{"formula": "MoTa2Ti3B4", "sg": "#38", "xc": "r2SCAN meta-GGA", "average Bader volume per Ti atom [Å³]": 9.8, "average Bader volume per Ta atom [Å³]": 14.4, "average Bader volume per Mo atom [Å³]": 14.8, "average Bader volume per B atom [Å³]": 11.2}
{"formula": "YNi2RuB", "sg": "P4/mmm", "xc": "r2SCAN meta-GGA", "Im ε_inter at ħω = 3 eV": 14, "Im ε_inter at ħω = 5 eV": 8.2}
{"formula": "SnCs3Te3", "sg": "#15", "xc": "r2SCAN+rVV10", "enthalpy of formation [eV/atom]": -1.1}
{"formula": "PtPd3Ca2As4", "sg": "#115", "xc": "HSE06 hybrid DFT", "theoretical VBM–CBM gap [eV]": 0.0}
{"formula": "CdCuF5", "sg": "#2", "xc": "r2SCAN meta-GGA", "ΔE to next VB (same spin) [eV]": 0.22}
{"formula": "Fr5KH6", "sg": "C2/m", "xc": "r2SCAN+rVV10 shifted to the HSE06 gap", "photon energy at which the direct absorption coefficient reaches 1 μm⁻¹ [eV]": 2.91, "theoretical blueshift of the absorption onset from the bandgap [eV]": 0.04, "photon energy at which the direct absorption coefficient reaches 10 μm⁻¹ [eV]": 3.70, "α at 589 nm (direct transitions only) [per μm]": 0.00, "theoretical maximum power conversion efficiency of a 0.5 μm thick solar cell from direct absorption [%]": 5.6}
{"formula": "CuSrBaSi3", "sg": "#69", "xc": "r2SCAN meta-GGA", "volume per atom [Å³ per atom]": 24}
{"formula": "SRO", "sg": "#65", "xc": "r2SCAN meta-GGA", "electric field gradient (EFG) V_zz at strontium nuclei [×10²¹ V/m²]": 3.27, "η of the EFG at Sr": 0.84, "magnitude of C_Q(Sr) [MHz]": 24.2, "Sr NQR frequency ν_NQR (highest line) [MHz]": 3.79, "electric field gradient (EFG) V_zz at ruthenium nuclei [×10²¹ V/m²]": -19.0, "η of the EFG at Ru": 0.02}
{"formula": "NbCrSe4S", "sg": "#11", "xc": "r2SCAN+rVV10", "average Bader volume per Cr atom [Å³]": 10.2, "average Bader volume per Nb atom [Å³]": 12.4, "average Bader volume per Se atom [Å³]": 26.0, "average Bader volume per S atom [Å³]": 20.2}
{"formula": "zinc cadmium thiocyanate", "sg": "#82", "xc": "r2SCAN meta-GGA", "cadmium 4d occupation number per atom": 10, "VBM-referenced center of mass of the occupied Cd 4d partial DOS [eV]": -7.40, "zinc 3d occupation number per atom": 9.9, "VBM-referenced center of mass of the occupied Zn 3d partial DOS [eV]": -4.87, "carbon 2p occupation number per atom": 2.1, "VBM-referenced center of mass of the occupied C 2p partial DOS [eV]": -3.79}
{"formula": "Sr(OH)2·H2O", "sg": "#26", "xc": "r2SCAN+rVV10", "average Bader volume per Sr atom [Å³]": 16.7, "average Bader volume per O atom [Å³]": 16.2, "average Bader volume per H atom [Å³]": 2.0}
{"formula": "Nb2Sr3O8", "sg": "#166", "xc": "r2SCAN meta-GGA", "remark": "elastically unstable", "elastic stiffness C11 [GPa]": 107, "elastic stiffness C12 [GPa]": 47.4, "elastic stiffness C13 [GPa]": 72.1, "elastic stiffness C33 [GPa]": 221, "elastic stiffness C44 [GPa]": -6.2, "elastic stiffness C14 [GPa]": -0.2}